| Compound | Space group | System | Theory | Remark | A_iso(⁸⁹Y) [MHz] | Anisotropic ⁸⁹Y hyperfine parameter b (A∥ = a + 2b) [MHz] |
|---|---|---|---|---|---|---|
| cubic Y2O3 | Ia-3 | Al–Al complex (AlY–AlY), charge +1, spin 1/2, on the Y site with 6 O at a mean 2.28 Å and the Y site with 6 O at a mean 2.28 Å, about C1 symmetry, nucleus: Y with 6 O at 2.24 to 2.34 Å, 3.83 Å from the atom with the most spin | HSE06 hybrid DFT | a lower, rearranged state exists; the isotropic part lacks core polarization | 1.03 | 0.03 |